* reaction H2* + Cl* → HCl* + H* on Al-terminated θ-CuAl2(001) precovered with 9.6 Cl per nm², A = 1.46 nm²: harmonic transition-state theory on RPBE//rev-vdW-DF2 (remark: the surface itself rearranges; an adsorbed state may be short-lived; the layer has a lower arrangement that the search missed; the barrier may be too high, as the path starts above the reactants' lowest state; may include a further rebuilding of the surface) log10 of the forward rate constant in s⁻¹ (200 °C, per site at unit coverages) -8.4, log10 of the forward rate constant in s⁻¹ (300 °C, per site at unit coverages) -5.3, log10 of the forward rate constant in s⁻¹ (400 °C, per site at unit coverages) -3.1
* reaction SiC* → C* + Si* on Si-terminated MnP-type RhSi(011) (axes b < a < c): rev-vdW-DF2 (remark: not checked against measurements; the surface itself rearranges) reaction energy (each species adsorbed separately) 0.00 eV
* gas-phase reaction Si(CF3)Cl3 → Si(CF3)Cl2 + Cl: ωB97M-V//PBE0-D3(BJ) bond dissociation enthalpy at 298 K 468.2 kJ/mol, Gibbs energy of reaction at 298 K and 1 bar 423 kJ/mol, Gibbs energy of reaction at 500 K and 1 bar 392 kJ/mol, Gibbs energy of reaction at 700 K and 1 bar 361 kJ/mol
* Ti5Si3 (pentatitanium trisilicide) (P6_3/mcm, hexagonal), (10-11) face, outer planes as cut: Si/Ti/TiSi/Ti at depths of 0.0/0.1/0.4/0.8 Å: RPBE//rev-vdW-DF2 (remark: not checked against measurements) work function 3.61 eV; vs observed: Ti5Si3 (P63/mcm): work function 3.71 eV
* single gas-phase pair of neutral Ne and Lu atoms, collision: head-on, energy: CM frame, electronic state: lowest found: scalar-relativistic MP2 (remark: not checked against measurements) distance of closest approach (at 1 eV) 2.108 Å, distance of closest approach (at 3 eV) 1.762 Å, distance of closest approach (at 10 eV) 1.472 Å, distance of closest approach (at 30 eV) 1.216 Å, distance of closest approach (at 300 eV) 0.709 Å, distance of closest approach (at 1000 eV) 0.505 Å
* Pt2CuIn (P4/mmm): r2SCAN + SOC + Boltzmann transport (remark: the same calculation in r2SCAN missed its lab check) phonon-limited resistivity at 295 K (along a) 10.2 μΩ cm, phonon-limited resistivity at 295 K (along c) 5.87 μΩ cm, phonon-limited resistivity at 295 K (averaged over directions) 8.17 μΩ cm
* the coincidence interface of tetragonal WSi2(110) with Ta-terminated WC-type TaN(0001), matched at 4:9 surface cells, rotated by 0.2°, TaN strained by 3.1% and 2.3%: RPBE (remark: the same calculation in r2SCAN missed its lab check; an idealized interface) work of adhesion 4.17 J/m²
* ScAl (Pm-3m, cubic), one H atom captured by the Sc monovacancy, H coordinated by 2 Al and 3 Sc: DFT-r2SCAN (remark: not checked against measurements) binding energy of interstitial H to the vacancy (positive if they attract, without zero-point energy) 0.11 eV, binding energy of interstitial H to the vacancy (positive if they attract, with zero-point energy) 0.09 eV
* Ti6O (P-31c, trigonal): RPBE//rev-vdW-DF2 (remark: not checked against measurements) harmonic enthalpy of formation at 298 K (from solid Ti and O2 gas at 1 bar) -0.756 eV/atom
* amorphous InGaZnO4, O atom (neighbours Ga at 1.91 Å (which has 4 O), Ga at 1.94 Å (4 O), In at 2.20 Å (5 O), Zn at 2.24 Å (4 O); 3.59 Å from the defect) at an O vacancy (charge 0; the missing O was bonded to 1 In, 1 Ga and 2 Zn; nearest metals Ga at 1.7 Å, Zn at 1.8 Å, Zn at 2.3 Å, In at 2.4 Å and Zn at 3.2 Å): LAK on r2SCAN geometries (remark: such values missed their lab check; a learned potential made the glass) quadrupole coupling C_Q of ¹⁷O 3.05 MHz, field-gradient asymmetry η 0.81
* InF3(01-12), reaction In(NMe2)* + F* + Ga(NMe2)3(g) → In(NMe2)2* + GaF(NMe2)2(g) at a top In atom (originally bonded to 6 F), 1.17 nm² cell: rev-vdW-DF2//r2SCAN+rVV10 (remark: not checked against measurements) reaction energy of the ligand's uptake 0.07 eV
* SrCu2Si2 (I4/mmm, tetragonal), r²SCAN geometry: DFT-PBEsol ballistic conductance per area (across the (001) plane) 0.675 ×10¹⁵ S/m², ballistic conductance per area (across the (100) plane) 0.563 ×10¹⁵ S/m², ballistic conductance per area (across the (110) plane) 0.551 ×10¹⁵ S/m², ballistic conductance per area (across the (101) plane) 0.586 ×10¹⁵ S/m², ballistic conductance per area (across the (111) plane) 0.563 ×10¹⁵ S/m²
* clean (110) surface of tungsten, reaction [C2H5S]* + Hf(NMe2)4 → NMe2* + [C2H5S]Hf(NMe2)3 (Hf(NMe2)4 = tetrakis(dimethylamido)hafnium) at a full inhibitor layer of diethyl sulfide (bound by Et2S → C2H5S* + C2H5*; 2.7 per nm²), less one molecule per cell,, supercell area of 1.48 nm²: rev-vdW-DF2//r2SCAN+rVV10 (remark: not checked against measurements; from a constrained structure, not a true saddle; the products lie above the transition state) transition-state energy (relative to the separated reactants) 0.63 eV
* Ga2O3 (gallium oxide) (C2/m, monoclinic), β-Ga2O3 structure, b < c < a, β = 104°, uniaxial tensile stress along [001]: DFT-r2SCAN volume change (at 8.1% tensile strain) 0.5 %, volume change (at 8.4% tensile strain) -0.3 %, volume change (at 8.8% tensile strain) -1.1 %, volume change (at 10% tensile strain) -3.4 %
* freestanding (100)-oriented tetragonal ZrO2 (P42/nmc) thin film with a thickness of 8 cation layers, H2O adsorbed on both surfaces at 3 per 37 Å² each, indexed to lattice parameters 3.6, 3.6 and 5.2 Å: r2SCAN+rVV10 (remark: this method missed its lab check) surface energy (mean of both faces, relative to the crystal and free H2O at 0 K) -0.12 J/m²
* Al2Y (Fd-3m), interstitial Y: RPBE (remark: the same calculation in r2SCAN missed its lab check on diffusion in compounds; its lowest form is Y on Al's site plus Al interstitial; a lower path may exist) migration barrier 1.59 eV, activation energy of diffusion, formation plus migration (stoichiometric crystal at 300 °C) 6.12 eV, migration barrier counted from the lowest metastable state on its path 0.11 eV